First-principles data

chromium oxide (CrO) (P42/mmc) | a test of r²SCAN+U's magnetic order (no splitting calculated) | mean altermagnetic spin-splitting energy calculated with the HSE06 hybrid functional 0.000 eV
nickel oxide (Ni2O3) (R-3c) | a test of r²SCAN+U's magnetic order (no splitting calculated) (remark: not an altermagnet) | mean altermagnetic spin-splitting energy calculated with the HSE06 hybrid functional 0.000 eV
Fe2O2(TeO3) (P21/c) | a test of r²SCAN+U's magnetic order (no splitting calculated) | mean altermagnetic spin-splitting energy calculated with the HSE06 hybrid functional 0.000 eV
LiV2O5 (Pnma) | a test of r²SCAN+U's magnetic order (no splitting calculated) | mean altermagnetic spin-splitting energy calculated with the HSE06 hybrid functional 0.000 eV
Ca4Y4Mn2Fe3Zr3O24 (Cc) | HSE | mean altermagnetic spin-splitting energy calculated with the HSE06 hybrid functional 0.110 eV
CoFe3V2O10 (P21/c) | HSE | mean altermagnetic spin-splitting energy calculated with the HSE06 hybrid functional 0.002 eV
iron vanadium oxide (FeVO4) (P-421m) | a test of r²SCAN+U's magnetic order (no splitting calculated) | mean altermagnetic spin-splitting energy calculated with the HSE06 hybrid functional 0.000 eV
double perovskite La2CoIrO6 | a test of r²SCAN+U's magnetic order (no splitting calculated) (remark: not an altermagnet) | mean altermagnetic spin-splitting energy calculated with the HSE06 hybrid functional 0.000 eV
thallium cobalt fluoride (TlCoF5) (C2/c) | a test of r²SCAN+U's magnetic order (no splitting calculated) | mean altermagnetic spin-splitting energy calculated with the HSE06 hybrid functional 0.000 eV
barium manganese oxide (Ba2Mn2O5) (C2) | HSE | mean altermagnetic spin-splitting energy calculated with the HSE06 hybrid functional 0.038 eV
Co2GeO4 (I-42d) | HSE | mean altermagnetic spin-splitting energy calculated with the HSE06 hybrid functional 0.038 eV
MoOBr3 (P42nm) | a test of r²SCAN+U+rVV10's magnetic order (no splitting calculated) | mean altermagnetic spin-splitting energy calculated with the HSE06 hybrid functional 0.000 eV
FeAlTeO6 (P-421m) | a study of an altermagnet's splitting in HSE06 (with r²SCAN's k-mesh correction) (remark: from a coarse k-mesh) | mean altermagnetic spin-splitting energy calculated with the HSE06 hybrid functional 0.133 eV
Mn2SiTeF6 (Fdd2) | HSE | mean altermagnetic spin-splitting energy calculated with the HSE06 hybrid functional 0.035 eV
rubidium palladium chromium telluride (Rb2PdCr2Te4) (Fmmm) | HSE | mean altermagnetic spin-splitting energy calculated with the HSE06 hybrid functional 0.113 eV
copper indium oxide (Cu6InO8) (Fm-3m) | a test of r²SCAN+U's magnetic order (no splitting calculated) (remark: not an altermagnet) | mean altermagnetic spin-splitting energy calculated with the HSE06 hybrid functional 0.000 eV